DFT results

Crystal	Case	Functional	Ir–Si distance [Å]	Shortest Ir–C bond length (central atom to ligand) [Å]	Longest Ir–C distance from the central atom to a ligand [Å]	min ∠C-Ir-C [°]	Widest C–Ir–C angle [°]	θ_min(C–Ir–Si) [°]
gaseous Ir(SiH3)(CO)3	name: tricarbonyl(silyl)iridium	ωB97X-D3(BJ)	2.443	1.925	1.939	97	166	82